First-principles data

We ran r2SCAN+rVV10 on CsScGeS3 in P2_1/m, monoclinic and found that its hole mass (along b) is 0.59 m_e, its hole mass (along [101]) is 1.1 m_e and its hole mass (at 12° from [10−1]) is 44 m_e. We ran r2SCAN+U on InUBr6 in R-3 and found that its hole mass (in the ab plane) is 4.7 m_e and its hole mass (along c) is 1.6 m_e. When TiNb$_6$Pt in Amm2, orthorhombic is calculated with r2SCAN meta-GGA, the permittivity at 633 nm (ε1) is -13 and the permittivity at 633 nm (ε2) is 26. We ran r2SCAN+rVV10 on ErHCl in R$\bar{3}$m, rhombohedral and found that its wavelength (dip in reflectance) is 450 nm and its reflectance (dip in reflectance) is 27 %. We ran r2SCAN+rVV10 on Sr4RhCl3 in P2/c, monoclinic and found that its mean Bader basin volume (Sr) is 22.4 Å³, its mean Bader basin volume (Rh) is 50.2 Å³ and its mean Bader basin volume (Cl) is 34.8 Å³. We ran r2SCAN meta-GGA on BaPd4Ga8 in I4/mmm and found that its quadrupole coupling size (Pd) is 52.1 MHz and its highest NQR line (Pd) is 15.0 MHz. When K4CdBi2 in C2221 is calculated with r2SCAN+rVV10, the electrons per atom (filled shells, K 3p) is 6.0, the band centre from the valence band top (filled shells, K 3p) is -14.80 eV, the electrons per atom (filled shells, Cd 4d) is 10, the band centre from the valence band top (filled shells, Cd 4d) is -8.68 eV, the electrons per atom (filled shells, Bi 6s) is 1.8 and the band centre from the valence band top (filled shells, Bi 6s) is -9.68 eV. When Ba2SbO4 in I4/mmm is calculated with r2SCAN meta-GGA, the electrons per atom (filled shells, Ba 5p) is 5.9, the band centre from the Fermi level (filled shells, Ba 5p) is -13.89 eV, the electrons per atom (filled shells, Sb 5s) is 1.2, the band centre from the Fermi level (filled shells, Sb 5s) is -8.27 eV, the electrons per atom (filled shells, Sb 5p) is 1.2 and the band centre from the Fermi level (filled shells, Sb 5p) is -6.81 eV.